Calculated properties

Within rev-vdW-DF2, an adlayer of CH on Si-terminated C54-TiSi2(111) (1.36 nm² cell) (remark: not checked against measurements; the surface itself rearranges; at best metastable in rev-vdW-DF2) is found to have an E_form per adsorbate (mean, 12.5 nm⁻², reference states CH4(g), H2(g)) of 1.68 eV. the gas-phase dissociative ionization e⁻ + RuCp → Ru⁺ + Cp + 2 e⁻ was studied in r2SCAN-D4//ωB97X-D3(BJ) (remark: not checked against measurements; an atom's spin-orbit lowering may be too small), where its thermochemical threshold at 0 K equals 10.63 eV. Sn on Hf's site in monoclinic HfO2 (P21/c) (charge -2, no free-carrier scattering, 1e20 defects/cm³, axes a < b < c) was studied in PBEsol (partly with r2SCAN force constants) + T-matrix and Boltzmann transport (remark: the same calculation in r2SCAN missed its lab check on dopants that give free carriers; the defect's scattering is probably a little low; the host's anharmonic force constants fit less well than usual), where its a-axis phonon thermal conductivity at 300 K equals 11.0 W m-1 K-1, its b-axis lattice thermal conductivity κ_lat at 300 K equals 12.6 W m-1 K-1 and its lattice thermal conductivity perpendicular to the ab plane at 300 K equals 9.41 W m-1 K-1. La incorporated on the C sublattice (La_C) in 3C-carborundum (1E20 defects/cm3 of charge +3, La relaxes away from the ideal site, phonon scattering by carriers not included) was studied in HSE06 (partly with r2SCAN force constants) + T-matrix and Boltzmann transport (remark: the same calculation in r2SCAN missed its lab check on dopants that give free carriers; the defect's scattering is probably a little low; may not be converged in the phonon mesh; from a small supercell, whose images affect the defect strongly), where its lattice thermal conductivity at 300 K with defect scattering from force-constant changes only equals 193 W m-1 K-1. Within PBEsol, ZrMoGe (#62) (after r2SCAN structural relaxation, unit cell with b < a < c) is found to have a specific Sharvin conductance, (111) plane of 0.331 ×10¹⁵ S/m². Within RPBE//r2SCAN+rVV10, the reaction OH* + EtSH → SEt* + H2O (surface group's replacement) on hexagonal La2O3(0001) hydroxylated to 10.0 OH/nm² (periodic surface cell, 1.20 nm²) (remark: not checked against measurements; the product isn't quite the equation's) is found to have a reaction energy ΔE, separated reactants → separated products of 0.23 eV, an energy of the adsorbed products relative to the separated reactants, before desorption of 0.12 eV and an energy cost of desorbing the gaseous product from the surface of 0.11 eV. Within r2SCAN, an In atom (bonded to 5 O; 2.98 Å from the defect) at an O vacancy (charge +2; the missing O was bonded to 1 In, 1 Ga and 1 Zn; nearest metals In at 2.1 Å, Ga at 2.3 Å, Zn at 2.4 Å, In at 3.0 Å and In at 3.4 Å) in amorphous InGaZnO4 (remark: such values missed their lab check, which had only other elements; a learned potential made the glass) is found to have a C_Q(¹¹⁵In) of 236 MHz and an EFG asymmetry parameter η of 0.76. F on As's site in zinc-blende GaAs (F-43m) (neutral, F relaxed off the site, like an interstitial beside a vacancy, 1e20 defects/cm³) was studied in HSE06 (partly with r2SCAN force constants) + T-matrix and Boltzmann transport (remark: the same calculation in r2SCAN missed its lab check), where its phonon thermal conductivity at 300 K with the defect's mass mismatch but unchanged force constants equals 39.9 W m-1 K-1 and its lattice thermal conductivity at 300 K with defect scattering from force-constant changes only equals 19.2 W m-1 K-1. Within r2SCAN, an O atom (bonded to 1 Ga and 2 Zn; to 2 Ga and 2 Zn without the defect; 2.14 Å from the defect) at an O vacancy (charge +2; the missing O was bonded to 1 In, 1 Ga and 2 Zn; nearest metals Zn at 2.1 Å, Zn at 2.1 Å, In at 2.4 Å, Ga at 2.6 Å and In at 3.0 Å) in amorphous phase of In-Ga-Zn-O with 2:1:3 cation stoichiometry (remark: such values missed their lab check; a learned potential made the glass) is found to have a ¹⁷O quadrupole coupling constant (C_Q) of 4.62 MHz and an EFG asymmetry parameter η of 0.77. C2H6* → C2H5* + H* on Al/Co-terminated CoAl(110) was studied in rev-vdW-DF2, where its TS C···H distance (bond cleavage) equals 1.55 Å, its rigid-slab imaginary frequency at the first-order saddle point, given as a positive number equals 970 cm^-1, its q_Bader(ads) at the TS equals -0.24 e and its change in forward activation energy on including zero-point energy equals -0.14 eV. Within r2SCAN molecular dynamics, the recoil ejection of H from the surface of α-quartz SiO2(0001) with 9.7 geminal silanols per nm² (outermost H coordinated to 1 O of the surface, one run after a 7.591 eV kick straight out along the normal, lateral cell area 1.44 nm², 0 K) is found to have an atomic-sphere magnetic moment of the H at t = 1.43 fs of 0.00 μ_B, an atomic-sphere magnetic moment of the H at t = 2.99 fs of 0.00 μ_B, an atomic-sphere magnetic moment of the H at t = 4.88 fs of 0.00 μ_B, an atomic-sphere magnetic moment of the H at t = 7.6 fs of 0.28 μ_B, an atomic-sphere magnetic moment of the H at t = 12.1 fs of 0.35 μ_B and an atomic-sphere magnetic moment of the H at t = 17.94 fs of 0.38 μ_B. Within HISS, an O vacancy near the interface of amorphous Al2O3 on β-Ga2O3(-201) (1.1 Å into the β-Ga2O3 from interface 1, total charge 0, reaction: the O vacancy + H2 → 2 H on its cations) (remark: one path at one site in one model; not checked against measurements) is found to have a barrier for the forward reaction of 0.23 eV, a barrier height for the reverse reaction of 1.43 eV and a ΔE = E_final − E_initial of -1.20 eV. Within DD-PBE0 on HSE06 geometries, the C–Sb complex (C_i–Sb_Si) in elemental silicon-I (charge 0, spin 1/2, about Cs symmetry, nucleus: Si with 1 C at 1.77 Å and 2 Si at 2.29 Å, with the most spin) is found to have a Voronoi spin population of the atom of 0.339 electrons. the gas-phase reaction HfCp2Cl2 + Si(NH2)4 → Hf(NHSi(NH2)3)CpCl2 + CpH (second reactant: a molecular model of an amino group; surface modeled: silicon nitride) was studied in ωB97M-V//ωB97X-D3(BJ) (remark: another of the model's groups binds in the highest saddle, which may lie too low), where its Eckart transmission coefficient for the highest-energy transition state at 100 °C equals 4.4, its Eckart transmission coefficient for the highest-energy transition state at 200 °C equals 2.4, its Eckart transmission coefficient for the highest-energy transition state at 300 °C equals 1.8 and its Eckart transmission coefficient for the highest-energy transition state at 400 °C equals 1.5. The reaction Si (adatom) + Ga (top layer) → Si (top layer) + Ga (adatom) (an adatom's exchange into the top layer) on clean GaSb(110) (1.58 nm² cell) was studied in transition-state theory on r2SCAN+rVV10 (remark: not checked against measurements), where its base-10 logarithm of the rate constant (s⁻¹) at 400 °C, with an intermediate as the initial state equals 6.0, its base-10 logarithm of the rate constant (s⁻¹) at 550 °C, with an intermediate as the initial state equals 7.2 and its base-10 logarithm of the rate constant (s⁻¹) at 700 °C, with an intermediate as the initial state equals 8.1. Within r2SCAN+rVV10, one Kr atom in amorphous SiCN:H dielectric whose H atomic fraction is 21% (represented by Si46N32C26H28) (transition state at the bottleneck of one simulation cell, in a ring of 11 Si, 5 C and 6 N atoms, centered 1.73 Å from the nearest atom of the unperturbed glass, shortest contact Kr–H 2.34 Å) (remark: the glass is a bond-switching model) is found to have a largest harmonic wavenumber of the guest species with the host immobilized of 170 cm^-1 and a 2nd highest harmonic normal-mode frequency of the gas species with the glass network fixed of 60 cm^-1. Within r2SCAN, dissolved Mg in WC (P-6m2) (rich limits set by the pure elements or spontaneous vacancies, ignoring other compounds) (remark: not checked against measurements) is found to have a W-rich equilibrium activation enthalpy of interstitial diffusion, with its most stable site as the zero of energy of 7.97 eV and a C-rich equilibrium activation enthalpy of interstitial diffusion, with its most stable site as the zero of energy of 8.43 eV. Within PBEsol ΔSCF on r2SCAN+rVV10 geometries, an N atom (in C4H11NSi; bonded to 2 C and Si, and to Si of the surface) of reacted SiMe3(NMe2) (split into C4H11NSi (on N and Si), H (on N) and CH3 (on Si)) on bare β-Si3N4(0001) (coverage 0.67 per nm²) (remark: its lab check passed, but had no case like this; the surface is metastable, as it has a lower form; other products may be lower) is found to have a N 1s core-electron binding energy (CEBE) from the adsorbate-free substrate's vacuum level on a scale anchored to one measured line of 406.61 eV and a N 1s BE shift from the substrate signal of 3.79 eV. Within r2SCAN+rVV10, cation-anion co-doped m-HfO2 (P21/c), Ta on 6.25% of cation sites, N on 3.12% of anion sites (stress-free, Hf30Ta2O62N2 SQS supercell, one configuration) is found to have an average Bader charge per Ta atom of 2.95 e, an average Bader charge per Hf atom of 2.72 e, an average Bader charge per O atom of -1.36 e and an average Bader charge per N atom of -1.68 e. 5L WSe2 (AbA/BcB/AbA/BcB/AbA) (stacking notation starts at the bottom, capitals mark anions) was studied in HSE06 on r2SCAN+rVV10 geometries (remark: not checked against measurements), where its EC − E_vac,top at 0.56 of the Γ→K path equals -3.570 eV, its layer 1 character of the conduction-band minimum (bottom layer = 1) equals 9 %, its layer 2 character of the conduction-band minimum (bottom layer = 1) equals 22 %, its layer 3 character of the conduction-band minimum (bottom layer = 1) equals 37 %, its layer 4 character of the conduction-band minimum (bottom layer = 1) equals 22 % and its layer 5 character of the conduction-band minimum (bottom layer = 1) equals 9 %. An O atom (neighbours Ga at 1.88 Å (which has 4 O), Zn at 1.93 Å (4 O), Zn at 1.96 Å (4 O)) in amorphous phase of In-Ga-Zn-O with 1:3:6 cation stoichiometry (melt-quench model no. 3, without defects, 1 eV smearing, energy calibration from the experimental ZnO peak position) was studied in r2SCAN with half a core hole (remark: such values missed their lab check; a learned potential made the glass), where its photon energy at which the O K-edge absorption cross section first reaches 0.25 Mb equals 532.33 eV, its centroid energy of the O K-edge absorption spectrum between 528 and 548 eV equals 538.57 eV and its O K-edge absorption peak energy (single peak) equals 537.1 eV. Within r2SCAN with half a core hole, an O atom (neighbours Ga at 1.83 Å (which has 5 O), Zn at 1.95 Å (4 O), In at 2.06 Å (6 O)) in amorphous In-Ga-Zn oxide (In:Ga:Zn = 1:1:4) (defect-free, quenched sample 3, 1 eV broadening, energy scale calibrated to ZnO's measured peak) (remark: such values missed their lab check; a learned potential made the glass) is found to have a photon energy at which the O K-edge absorption cross section first reaches 0.25 Mb of 532.09 eV, a centroid energy of the O K-edge absorption spectrum between 528 and 548 eV of 539.24 eV, an O K-edge XAS peak position (1st of 3 peaks) of 534.1 eV, a photon energy of O K-edge absorption peak 2 of 3 of 540.6 eV and a position of the 3rd of 3 oxygen K-edge X-ray absorption peaks of 545.1 eV. Within r2SCAN, a Ga atom (bonded to 5 O at 1.84 to 2.14 Å) in amorphous In-Ga-Zn oxide (In:Ga:Zn = 1:2:1) (defect-free, quenched sample 1) (remark: such values missed their lab check; a learned potential made the glass) is found to have a ⁷¹Ga quadrupole coupling constant (C_Q) of 15.0 MHz and an EFG asymmetry parameter η of 0.58. a slab model of the monoclinic Hf0.5Zr0.5O2 (001) surface (P21/c, free-standing, 6 cation layers) (hafnium planes alternating with zirconium planes, each surface having 1 oxygen atom(s) per 27 Å² cell replaced with 2 chlorine atoms apiece) was studied in one-shot HSE06 on r2SCAN+rVV10 orbitals and geometries (remark: not checked against measurements; the k-mesh can miss a band edge), where its electron affinity χ referenced to the bulk CBM on the side with the higher vacuum level equals 3.83 eV and its electron affinity from the bulk CBM at the surface with the lower vacuum level equals 3.42 eV. A Cl atom (bonded to Si, and to Mo of the surface) of intact adsorbed SiH2Cl2 on adsorbate-free Mo(110) (adsorbate coverage of 0.89 per nm²) was studied in RPBE ΔSCF on r2SCAN+rVV10 geometries (remark: not checked against measurements; at best metastable, as a reacted form is lower), where its Cl 2p3/2 XPS chemical shift referenced to Cl bonded to Si in the free SiH2Cl2 molecule after addition of the adsorbate-free surface's work function equals -3.04 eV. gaseous AlBr2 (name: aluminium dibromide) was studied in r2SCAN-D4//ωB97X-D3(BJ) (remark: not checked against measurements), where its IP_vert equals 8.59 eV, its EA_vert equals 1.71 eV, its adiabatic electron affinity (EA_a) equals 2.24 eV and its vertical detachment energy (VDE) of the anion equals 2.74 eV. polar orthorhombic (Pca21) HfO2 with Co on 3.12% of the cation sites and compensating vacancies on 1.56% of the O sites (cell and ions relaxed to zero stress, single Hf31CoO63 SQS cell, single-domain state, 1 along the long axis, 3 along P measured from the fluorite phase) was studied in r2SCAN+rVV10 (remark: not checked against measurements), where its piezoelectric constant e33 equals -1.28 C/m², its piezoelectric constant e31 equals -1.46 C/m², its piezoelectric constant e32 equals -1.45 C/m², its piezoelectric constant e15 equals -0.23 C/m² and its piezoelectric constant e24 equals 0.60 C/m². Within LDA, a 5-layer MoS2 slab with the stacking sequence AbA-BcB-AbA-CaC-AbA (stacking notation starts at the bottom, capitals mark anions) (remark: not checked against measurements) is found to have a lattice constant (fixed at the monolayer value) of 3.120 Å, a change in electrostatic potential from the bottom vacuum to the top vacuum of -3.2 mV and an out-of-plane polarization P_2D (positive upward) of -0.028 pC/m. Within transition-state theory on optB88-vdW//r2SCAN+rVV10, HfCl4 adsorbed on clean tantalum (110) surface (simulation cell cross-section 1.23 nm²) (remark: not checked against measurements) is found to have an activation energy for molecular desorption from the Arrhenius equation at 250 °C of 2.64 eV, a decadic logarithm of the molecular desorption rate constant in s⁻¹ at 150 °C of -14.0, a decadic logarithm of the molecular desorption rate constant in s⁻¹ at 250 °C of -8.0, a decadic logarithm of the molecular desorption rate constant in s⁻¹ at 350 °C of -3.9 and a decadic logarithm of the molecular desorption rate constant in s⁻¹ at 450 °C of -1.0. Within PBE0-D3(BJ) on r2SCAN+rVV10 geometries, the reaction Al-O + H2 → Al-H + H-O of one molecule with one Al-O bond in amorphous Al2O3 (at one 1.79 Å bond picked as typical, with the attacked Al bonded to 5 O, and the leaving O to 3 Al at angles of 121° and 129° to the bond) (remark: a learned potential made the glass; the attacked bond doesn't fully break) is found to have a calculated Γ-point electronic gap of the cell in the reaction's final state of 5.97 eV. Within rev-vdW-DF2, SiCl4 on the mixed silicon/titanium-terminated Ti5Si3 (0001) surface (remark: the program warned about an electronic state; some starts fell apart, so it may be short-lived) is found to have an adsorption zero-point energy difference, adsorbed minus free state of -0.01 eV, a Bader charge on the adsorbate (net) of -1.26 e, a ΔWF on adsorption, 1.44 nm² per adsorbate of 0.43 eV and an upper end of the adsorbate's harmonic vibrational spectrum of 491 cm^-1. Within r2SCAN on r2SCAN+rVV10 geometries, intact adsorbed AlMe3 on adsorbate-free Cu(111) (adsorbate coverage of 1.14 per nm²) is found to have a work function with the adsorbate present of 4.50 eV.